First-principles data

We ran r2SCAN+rVV10 on Sr5N3 in C2/m (remark: the magnetic order is undecided) and found that its highest magnetic moment on any atom is 0.07 μ_B, its J_s is 0.03 T and its absolute spin polarisation at the Fermi level is 1 %. When tetragonal Cu2MoO6 (copper molybdenum oxide) in No. 136 (no spin) is calculated with r2SCAN+U, the computed bandgap energy is 0.0 eV. We ran r²SCAN on hexagonal W3IrC2 (tungsten iridium carbide) in No. 187 and found that its computed bandgap energy is 0.0 eV. When orthorhombic BaLaPt2Si6 (barium lanthanum platinum silicide) in No. 38 is calculated with r²SCAN, the computed bandgap energy is 0.0 eV. We ran a fit to the RPA's screening (on r2SCAN's bands) on HgCdF4 in P4/mmm and found that its screening parameter is 1.45 Å⁻¹. When orthorhombic Th2Co2In intermetallic in No. 65 is calculated with r²SCAN, the shear modulus is 35 GPa and the E-modulus is 95 GPa. When Zn3Sc3N5 in P63/mmc is calculated with r2SCAN, harmonic, the lowest Γ-point optical phonon frequency (r2SCAN, negative if imaginary) is 47 cm⁻¹, the ω_max(Γ) (r2SCAN, no LO-TO splitting) is 641 cm⁻¹, the r2SCAN frequency of the softest cell-doubling mode (imaginary shown as negative) is 26 cm⁻¹, the frequency of the leading phonon instability in r²SCAN (negative, 0 if no mode is unstable) is 0 cm⁻¹, the max. phonon freq. (r2SCAN) is 749 cm⁻¹ and the mean phonon wavenumber at the r²SCAN level is 340 cm⁻¹. We ran HSE06 on Al2Te3 in Cc and found that its average volume per atom is 32 Å3/atom. When Sr3As2O6 in R-3c is calculated with r²SCAN, the bulk modulus is 76 GPa. When tetragonal Co4Pt5 intermetallic in No. 139 is calculated with r²SCAN, the shear modulus is 89 GPa and the E-modulus is 236 GPa. We ran r²SCAN on trigonal Zr6O (zirconium oxide) in No. 162 and found that its bulk modulus is 116 GPa. We ran HSE06 on monoclinic Cu2 Ge1 Hg1 S3 Te1 in No. 8 and found that its average volume per atom is 22 Å3/atom. We ran r²SCAN on orthorhombic Zr36IrAl17C18 (zirconium iridium aluminum carbide) in No. 38 and found that its E_f is -0.7 eV/atom. When tetragonal Ir2TlAs2 (iridium thallium arsenide) in No. 139 is calculated with PBEsol, the E_f is -0.2 eV/atom. When tetragonal Zn15RhTe16 (zinc rhodium telluride) in No. 121 is calculated with r2SCAN+rVV10, the highest magnetic moment on any atom is 0.50 μ_B and the J_s is 0.01 T. We ran HSE06 on orthorhombic Mg3ZnO4 (magnesium zinc oxide) in No. 65 (remark: or more) and found that its minimum same-k energy spacing from the lowest conduction band to the next near the conduction band minimum in HSE06 is 3 eV.